r²SCAN with HSE06 band edges run on SiC (carborundum) [P6₃mc], interstitial H atom finished: (-1/+1) defect level above the top of the valence band = 1.86 eV, (-1/+1) defect level below the bottom of the conduction band = 1.01 eV
r²SCAN+rVV10 with HSE06 band edges run on ScCuBaTe₂Se [Cmcm], vacancy on the Te sublattice (remark: further charges may be stable) finished: (0/+2) defect level above the top of the valence band = 0.67 eV, (0/+2) defect level below the bottom of the conduction band = 0.34 eV
hybrid DFT (HSE06) run on Ta₂Li₈O₉ [P-1], O interstitial finished: (-2/-1) defect level above the top of the valence band = 2.48 eV, (-2/-1) defect level below the bottom of the conduction band = 3.08 eV
hybrid DFT (HSE06) run on alpha-quartz silicon dioxide, interstitial Ag atom (remark: further charges may be stable) finished: (+1/+2) defect level above the top of the valence band = 0.19 eV, (+1/+2) defect level below the bottom of the conduction band = 7.62 eV, (-1/+1) defect level above the top of the valence band = 6.09 eV, (-1/+1) defect level below the bottom of the conduction band = 1.72 eV